Calculated properties

[GGA-PBEsol] Cu4SO3, sheet (remark: doubtful: the cell and its end members may not have kept one structure): mixing enthalpy ΔH_mix with respect to CuO and CuS in the same 2D structure = 67.38 meV per atom